Computed values

Calculations on Rh₄GaGeAs₂ (P1) with r²SCAN+rVV10 yield a K0 of 97 GPa.

Calculations on Tc3Al5B (Cmcm) with r2SCAN meta-GGA yield a K0 of 184 GPa.

With DFT (PBEsol), we obtain for RaPd₅ (P6/mmm) a K0 of 119 GPa.

Calculations on Sr₁₉O₁₈(O₂) (P4/n) with r2SCAN meta-GGA yield a K0 of 78 GPa.

With r²SCAN+U+rVV10, we obtain for CuPdSi2O6 (Pmma) a K0 of 55 GPa.

With r2SCAN meta-GGA, we obtain for CaSiN2 (I-42d) a K0 of 150 GPa.

Calculations on beta-lithium gallium oxide with r2SCAN meta-GGA yield a K0 of 95 GPa.

Calculations on CuNi₄Co₄Ga₃O₁₆ (P4̄m2) with r2SCAN meta-GGA yield a K0 of 221 GPa.

Calculations on GeMoO4 (P21212) with r²SCAN+U yield a K0 of 242 GPa.

With r²SCAN+rVV10, we obtain for Li6Mg5Ni14Cu4Bi16 (R-3m) a K0 of 63 GPa.

With r2SCAN meta-GGA, we obtain for Ba2Zr2O5 (P4/mmm) a K0 of 117 GPa.

Calculations on Ti₁₆Ru₁₅Te (Fm3̄m) with r2SCAN meta-GGA yield a K0 of 216 GPa.

Calculations on spinel Lu₂MgS₄ with r2SCAN meta-GGA yield a K0 of 70 GPa.

With r2SCAN meta-GGA, we obtain for Co₂Ni₂Cu (I4/mmm) a K0 of 208 GPa.

With r2SCAN meta-GGA, we obtain for Mg₂NbN₃ (P2₁/c) a K0 of 167 GPa.

Calculations on InTeCl (P213) with r²SCAN+rVV10 yield a K0 of 28 GPa.